First-principles data

Crystal, Symmetry, System, Theory, Result
HfIr, P4/mmm, with the lattice vectors of NbIr, r²SCAN, mean nearest-neighbour (NN) spacing 2.800 angstrom; average Hf-site bond length (12 nearest neighbors) 2.821 angstrom
C3H12AlN, R3m, on the lattice of C3H12GaN, HSE06+D3, mean nearest-neighbour (NN) spacing 1.233 angstrom; average Al-site bond length (3 nearest neighbors) 1.600 angstrom
Y4ZnPdAu2Al8, Cm, "+3% uniaxial strain along [001], other dimensions held", r²SCAN, mean nearest-neighbour (NN) spacing 2.732 angstrom; shortest Zn–neighbor distance in the first coordination shell 2.725 angstrom; distance from Zn to its farthest first-shell neighbor 3.142 angstrom
O6PtSiSr2, I4/m, with the lattice vectors of Sr2TiPtO6, HSE06, mean nearest-neighbour (NN) spacing 2.028 angstrom; average Si-site bond length (6 nearest neighbors) 1.861 angstrom
Ba2NbO6Ti, P4/mmm, +3.38% [100]/[001] shear strain, r²SCAN, mean nearest-neighbour (NN) spacing 2.173 angstrom; shortest O–neighbor distance in the first coordination shell 2.024 angstrom; distance from O to its farthest first-shell neighbor 2.027 angstrom
C10H6Br2AgI4N2, P-1, on the lattice of C10H6Br2CuI4N2, r2SCAN+D3(BJ), mean nearest-neighbour (NN) spacing 1.474 angstrom; average Ag-site bond length (2 nearest neighbors) 2.141 angstrom
HfPtS6Zr, P3m1, with the lattice vectors of HfTiPtS6, r2SCAN+D3(BJ), mean nearest-neighbour (NN) spacing 2.474 angstrom; average Zr-site bond length (6 nearest neighbors) 2.531 angstrom
NiPdSb2Yb2, P-4m2, with the lattice vectors of Yb2PdPtSb2, PBEsol, mean nearest-neighbour (NN) spacing 2.794 angstrom; average Ni-site bond length (8 nearest neighbors) 2.789 angstrom